First-principles data

According to PBE+rVV10L, the (110) surface of TiSnS4 in Imma (7.6 Å film) has a calculated minimum direct band gap of 0.622 eV.
At the SevenNet-l3i5 (machine-learned potential) level, CuPt-ordered InGaSb2 shows a volume of 33.3 Å3/atom.
At the HSE06@PBE level, the (101) surface of rutile GeO2 in P42/mnm (9.7 Å film) shows a calculated energy band gap of 3.29 eV. As measured, bulk GeO2 (rutile, P42/mnm) has a band gap of 4.68 eV.
According to PBE, monoclinic Ba2SbVO6 in Pm has a ΔH_f of -2.27 eV per atom.
At the PBEsol level, neutral V_N in tetragonal Cu4BN2Cl in P4/mmm (32-atom simulation cell) shows an average outward relaxation of the first-neighbor shell around the defect of -0.251 Å and a largest displacement of a host atom of 0.323 Å.
According to PBE0@PBE, neutral O_i in tetragonal GeSi7 in P-4m2 (32-atom simulation cell, -3% equibiaxial strain parallel to (001)) has a calculated largest eigenvalue gap in the neighborhood of the Fermi level of 1.546 eV and a calculated electronic gap between occupied and empty levels of 1.546 eV.
At the PBE level, the orthorhombic NiFe3B2(110) surface in Fmm2 (7.2 Å slab) shows a magnetic moment per atom of 1.08 μ_B/atom.
According to RPBE, the beta-Sn(110) surface in I41/amd (16.5 Å slab) has a workfunction of 4.12 eV. Experiment gives Sn (β (white), I41/amd) a work function of 4.42 eV (photoelectric).
According to r2SCAN, trigonal SnPb2S2Se in P3m1 has a calculated minimum direct band gap of 0.361 eV.
According to EAM (force field), tetragonal Cu2Co in I4/mmm has a Hill shear modulus of 56.49 GPa, a VRH Young's modulus of 147.8 GPa, a single-crystal elastic constant C11 of 234.5 GPa, a single-crystal elastic constant C12 of 50.98 GPa, a single-crystal elastic constant C13 of 106.3 GPa and a single-crystal elastic constant C33 of 162.4 GPa.
At the PET-OMat-S (machine-learned potential) level, orthorhombic Si3C2Ge in C2221 (remark: without LO-TO splitting) shows a highest optical phonon frequency at Γ of 710 cm⁻¹.
According to LDA, the tetragonal Ru2VTa(110) surface in P4/mmm (6.2 Å slab) has a calculated energy band gap of 0.00 eV.
According to PBEsol, Bi_Se (site 4 of 7) in a sheet of Pt4Se7Te (1 out of 14) (remark: doubtful) has a workfunction of 4.98 eV.
At the r²SCAN+D4 level, a neutral O interstitial in Au in Im-3m (32-atom cell) shows a density of states within about 0.4 eV of the Fermi energy of 0.280 states/eV per atom.
At the PBE+D3(BJ) level, Br_S (site 4 of 4) in trigonal VMoS4 in P-3m1 (doped with 4.17% bromine) shows a unit-cell parameter a of 3.147 Å, a lattice constant c of 23.59 Å, a mean dopant-site bond length (CN = 3) of 2.604 Å and a relative change in volume per atom of -0.018 %.
According to PBEsol, the trigonal AlInPAs(11-20) surface in P3m1 (8.1 Å slab) has an ionization potential of 5.36 eV.
According to SevenNet-l3i5 (machine-learned potential), trigonal MoTaN2 in P-3m1 (remark: without LO-TO splitting) has a highest optical phonon frequency at Γ of 369 cm⁻¹.
At the PBE level, B_Ge (site 2 of 5) in orthorhombic SiGe7 in Amm2 (1 out of 28) (remark: doubtful) shows a ΔE_sub of 0.91 eV.
According to SevenNet-l3i5 (machine-learned potential), monoclinic SnHgNb4Ta2 in Pm has a bulk modulus of 172 GPa.
At the HSE06 level, hexagonal Gd2O3 in P-3m1 shows a highest spin magnetic moment among all atomic sites of 6.844 μB.
At the WC level, cubic Cd3ZnO4 in P-43m shows a Debye temperature Θ_D from the average sound velocity of 227.0 K.
At the PBEsol level, neutral V_Li in cubic SnPtMgLi in F-43m (32-atom simulation cell) shows a density of states within about 0.4 eV of the Fermi energy of 0.274 states/eV per atom.
At the PBE level, orthorhombic Pd2CoTi3Ge3 in Amm2 shows a ΔH_f of -0.64 eV per atom.
At the PBEsol level, the monoclinic Rh3Te4(001) surface in C2/m (11.9 Å slab) shows a γ_surf of 1.16 J/m^2.
At the PBEsol level, the tetragonal TaSTe(001) surface in I-4m2 (10.4 Å slab) shows a density of states within about 0.2 eV of the Fermi energy of 0.335 states/eV per atom.
At the PBEsol level, the (100) surface of In3Al2As5 in Imm2 (4.2 Å film) shows a γ_surf of 0.54 J/m^2.
According to PET-OMAD-S+D3(BJ) (machine-learned potential), Sb4Se3Te3 in Pm has a Hill shear modulus of 15.66 GPa, a VRH Young's modulus of 41.02 GPa and a Poisson's ratio (Hill) of 0.310.
At the PBE level, the rock-salt TaC(110) surface in Fm-3m (11.0 Å slab) (remark: doubtful: it includes the strain energy of another functional's geometry) shows a γ_surf of 3.23 J/m^2. In experiments on TaC (phase not stated), the mean surface energy is 1.29 J/m² (1373 K).
According to PBE, monoclinic VNbTiHfO8 in Cm has a density of states within about 0.4 eV of the Fermi energy of 0.299 states/eV per atom, a spin polarization P close to the Fermi level of 85.24 %, a highest spin magnetic moment among all atomic sites of 1.725 μB and an alloy formation enthalpy from the Cm parent compounds HfTiV2O8 and HfTiNb2O8 of -27.61 meV/atom.
At the PBEsol level, N_O (site 1 of 4) in tetragonal Sn2ZrBa3O9 in P4/mmm (1 out of 18) shows a unit-cell parameter a of 4.169 Å, a lattice constant c of 12.45 Å, a mean dopant-site bond length (CN = 2) of 2.101 Å and a relative change in volume per atom of 0.671 %.
At the GFN1-xTB (tight binding) level, cubic In3AlN4 in P-43m shows a Hill shear modulus of 34.03 GPa, a VRH Young's modulus of 89.45 GPa, a single-crystal elastic constant C11 of 113.1 GPa, a single-crystal elastic constant C12 of 63.88 GPa, a single-crystal elastic constant C44 of 42.30 GPa and a Poisson's ratio (Hill) of 0.314.
According to PBE, rhombohedral In5NAs4 in R3m (remark: without LO-TO splitting) has a highest optical phonon frequency at Γ of 466 cm⁻¹.